PBEsol+SOC gives monoclinic Au4CoSn2S7 (gold cobalt tin sulfide) [C2, monoclinic] (remark: not the ground state) a net spin moment of 0.21 Bohr magnetons per atom.
HSE06 hybrid DFT predicts that cubic CaLi intermetallic [Pm-3m, cubic] has a near-Fermi-level density of states (DOS, window half-width ≈ 0.2 eV) of 0.666 states/eV per atom, a mean magnitude of the group velocity on the Fermi surface of 7.554 10⁵ m/s, a modulus of rigidity (Hill average) of 8.17 GPa, a Young's modulus (Voigt–Reuss–Hill average) of 21.00 GPa, a C11 of 23.54 GPa and a C12 of 12.69 GPa.
DFT-LDA predicts that triclinic PbCd2ZnSe4 (lead cadmium zinc selenide) [P1, triclinic] (remark: doubtful: it includes the strain energy of another functional's geometry) has a configurational energy relative to the ordered Pm structure containing 62% unlike pairs of -32.75 meV atom⁻¹.
r2SCAN meta-GGA gives rhombohedral ordered Ge2.5Si2.5C2 [R3m, rhombohedral] (P = 8 GPa) a volume of 14.2 Å3/atom.
GFN1-xTB (tight binding) gives trigonal NbW3S7Se [P3m1, trigonal] (remark: doubtful: it relaxed to a cell whose proportions differ from the given one's by over 8%) a near-Fermi-level density of states (DOS, window half-width ≈ 0.4 eV) of 0.333 states/eV per atom.
DFT (PBEsol) gives TlRbK2Cl4 [P2/m] a formation energy from the elements of -1.73 eV/atom.
rMS-RPBEl predicts that orthorhombic Pd4Cu3Ga intermetallic [Cmmm, orthorhombic] (Cmmm ordering, 42% unlike pairs) (remark: doubtful: it includes the strain energy of another functional's geometry) has an E − E(I4/mmm ordering) of 5.133 meV atom⁻¹.
SCAN gives trigonal BaYCu2Sn2 intermetallic [P-3m1, trigonal] a near-Fermi-level density of states (DOS, window half-width ≈ 0.2 eV) of 0.424 states/eV per atom.
DFT-LDA gives monoclinic Al2TeS4 [C2/m, monoclinic] ([010]–[100] shear strain: +4.5%) an effective mass of electrons of 0.38 mₑ.
HSE06 hybrid DFT gives trigonal Rb3BiAs6Se12 [P-3, trigonal] a volume of 32.7 Å3/atom.
HSEsol predicts that monoclinic C18H12N2Se2 [C2, monoclinic] has a computed band gap of 3.59 eV.
DFT (PBEsol) gives hexagonal Fe4PtNi intermetallic [P6/mmm, hexagonal] (biaxial ε_∥ = +1%, (0001) plane) a volume of 11.6 Å3/atom.